Calculated properties

Q: What does r²SCAN give for a neutral Sn-on-S antisite (next to 1 Pb and 5 Sn) in PbSn4S5 (I4) (30-atom cell) (remark: doubtful: the cells may differ in a second way, such as a distortion that only some of them made, so their differences needn't come from the stated change)?
A: The largest host-atom relaxation distance is 0.631 Å.

Task: estimate the r²SCAN result for a neutral H interstitial (H_i) in silver metaantimonate (AgSbO3) (C2/m, no. 12) (30-atom cell).
Answer: largest host-atom relaxation distance 0.376 Å

Task: estimate the r²SCAN result for a neutral native Sn interstitial (Sn_i) in SnScBa2O6 (Fm-3m, no. 225) (30-atom cell).
Answer: largest host-atom relaxation distance 1.945 Å

Q: What does r²SCAN give for a neutral native Tc interstitial (Tc_i) in TcCsCl6 (R-3m, no. 166) (32-atom cell)?
A: The largest host-atom relaxation distance is 1.233 Å.

Q: What does r²SCAN give for a neutral Si interstitial in Ge10SiC (Cm) (36-atom cell)?
A: The largest host-atom relaxation distance is 2.535 Å.

Q: What does r²SCAN give for a neutral native O interstitial (O_i) in V2MgO2F6 (C2, no. 5) (33-atom cell)?
A: The largest host-atom relaxation distance is 1.089 Å.

Q: What does r²SCAN give for a neutral Mg interstitial in Ba2Mg2Sb3 (P-1) (28-atom cell)?
A: The largest host-atom relaxation distance is 0.459 Å.

Task: estimate the r²SCAN result for a neutral O interstitial in Ba2RuH6 (Fm-3m) (36-atom cell).
Answer: largest host-atom relaxation distance 1.312 Å